First-principles data

r²SCAN+U+rVV10 run on NiH2P2O6·6H2O in P2_1/c, monoclinic finished: E_VBM − E_VBM(opposite spin) = 0.20 eV, energy of the other spin channel's band edge above the conduction band minimum = 0.54 eV
r²SCAN+U run on lanthanum copper iron oxide La2CuFeO6 in P2_1/c, monoclinic finished: E_VBM − E_VBM(opposite spin) = 0.51 eV, energy of the other spin channel's band edge above the conduction band minimum = 1.70 eV
r²SCAN run on Sr24Ta8O43 in P1 finished: E_VBM − E_VBM(opposite spin) = 3.02 eV, energy of the other spin channel's band edge above the conduction band minimum = 0.48 eV
r²SCAN+rVV10 run on cesium plutonium tin telluride CsPuSnTe3 in P2_1/m, monoclinic finished: E_VBM − E_VBM(opposite spin) = 0.26 eV, energy of the other spin channel's band edge above the conduction band minimum = 0.32 eV
r²SCAN run on lithium neptunium sulfide LiNpS2 in I4_1/amd, tetragonal finished: E_VBM − E_VBM(opposite spin) = 2.17 eV, energy of the other spin channel's band edge above the conduction band minimum = 0.51 eV
r²SCAN+U run on potassium lithium plutonium chloride K2LiPuCl6 in P2_1/c, monoclinic finished: E_VBM − E_VBM(opposite spin) = 1.89 eV, energy of the other spin channel's band edge above the conduction band minimum = 1.68 eV
r²SCAN+U run on Rb2NaUI6 in P21/c finished: E_VBM − E_VBM(opposite spin) = 1.59 eV, energy of the other spin channel's band edge above the conduction band minimum = 0.59 eV
r²SCAN+U+rVV10 run on PuTiCl6 in C2/m finished: E_VBM − E_VBM(opposite spin) = 2.23 eV, energy of the other spin channel's band edge above the conduction band minimum = 0.85 eV